Calculated properties

Calculations on NbOBr2 [C2/m] with PBEsol+DMFT yield a largest screened d-shell local moment in the paramagnetic phase of 0.000 Bohr magnetons and a largest instantaneous d-electron local moment of 1.487 Bohr magnetons.
Calculations on IrMn3Ag2 [Pm] (-2% isotropic strain within the (001) plane) with DFT (PBEsol) yield a distance from iridium to the furthest atom in its first coordination sphere of 2.972 Å and a relative change in the (001) interplanar spacing of 2.666 %.
With DFT (PBEsol), we obtain for Ti2Pt3 [Cmcm] a ΔH_f of -0.94 eV atom⁻¹.
Calculations on scheelite-type SrMoO4 [I4_1/a] with HSE06 hybrid DFT yield an electron effective mass of 2.15 m₀.